DFT results

LaV2 (space group P6/mmm) by DFT-r2SCAN (remark: not the ground state; doubtful) => formation energy per atom 0.8 eV/atom
Ba$_4$Ga$_3$Ge (space group #25) by DFT (LDA) (remark: doubtful: it includes the strain energy of another functional's geometry) => formation energy per atom -0.4 eV/atom